[r2SCAN+rVV10] monoclinic barium bismuth oxide [C2/m, #12]: ΔHf = -2.07 eV/atom
[r2SCAN+rVV10] CsGaI4 (cesium tetraiodogallate) [I4_1/a, #88]: atomic volume = 46.9 A^3/atom
[r2SCAN] TiTa2S6 [P-31m, #162]: net magnetic moment μ = 0.00 μB per atom
[r2SCAN+rVV10, for the best-conducting or the mean polarisation] β-LuAlB4, wavelength: 633, thickness: 10: Epl of the lowest plasmon mode (best-conducting or average polarization) = 20.31 eV